According to revPBE, the (111) face of Cu3Au-type PtNi3 (8.4 Å film) has a magnetic moment of 0.67 μB per atom.
At the PBE0 level, ordered AlP0.5As0.5 (P3m1, #156) shows a theoretical band gap of 3.13 eV.
At the PBE level, ordered Si0.625Ge0.375 (P1, #1) shows a density of 3.795 g/cm³, a mean distance to the nearest neighbour of 2.383 Å, a lattice constant a of 5.879 Å, a lattice constant b of 5.879 Å, a lattice constant c of 5.879 Å and a mean distance from Si to its 4 nearest neighbours of 2.415 Å.
According to PBEsol, the neutral tin vacancy in ordered Sn0.5Si0.5O2 (Cmmm, #65) (under +1% of biaxial strain in the (001) plane ({001} on the underlying tetragonal axes), 24-atom cell) has a mean outward shift of the defect site's first shell of neighbours of 0.120 Å and a largest shift of a host atom of 0.364 Å.
According to rSCAN, ordered Ge0.5Si0.5O2 (Cmmm, #65) (remark: doubtful: it includes the strain energy of another functional's geometry) has a formation energy of -2.38 eV per atom.
According to PBE, a neutral Mo vacancy in Hf2NbMoN4 (P-6m2) (32-atom cell, from the pure elements) (remark: doubtful: it includes the strain energy of another functional's geometry) has a formation energy of -0.09 eV.
Measurements on undoped B (phase not stated) find a band gap of 1.55 eV (298 K). At the r2SCAN level, neutral interstitial lithium in alpha-rhombohedral elemental boron (48-atom cell) shows a theoretical widest gap near the Fermi level of 1.353 eV and a theoretical gap between filled and empty levels of 0.000 eV.
At the rigid-ion Morse (force field) level, SnTiZrBa3O9 (Amm2, #38) shows a bulk modulus of 165 GPa.
At the PBE level, the (11-20) surface of Pb3SSeTe (P3m1) (8.9 Å film) shows an electron affinity of 3.55 eV.
According to PET-MAD-S 1.6 (machine-learned potential), the (0001) face of Pb2W (P6222, #180) (12.6 Å film) has a surface energy of 0.46 J/m².
According to r2SCAN, Ti3CN2 (Immm, #71) (remark: doubtful: it includes the strain energy of another functional's geometry) has an energy of mixing from TiN and TiC in the Fm-3m structure of -34.95 meV/atom.
At the LDA level, the (100) surface of LaRu2P2 (I4/mmm) (8.1 Å film) shows a density of states within about 0.2 eV of the Fermi level of 0.683 states/eV per atom.
At the PBEsol level, GaAlCdSe4 (I-4, #82) shows an electron effective mass of 0.15 electron masses.
At the PBE level, the neutral zinc vacancy (site 3 of 5) in Zn5CdO6 (P3m1, #156) (36-atom cell, from the pure elements) shows a formation energy of 5.45 eV.
At the PET-MAD-S 1.6+D3(BJ) (machine-learned potential) level, ordered Bi2S1.5Te1.5 (Cm, #8) shows a volume of 30.1 Å³ per atom.
According to PBEsol, Co substituting for Al in AlNbO4 (Pnc2) (1 in 4) has a lattice constant a of 4.828 Å, a lattice constant b of 4.599 Å, a lattice constant c of 5.417 Å, a mean distance from the doped site to its 6 nearest neighbours of 1.919 Å and a change in volume per atom of -0.412 %.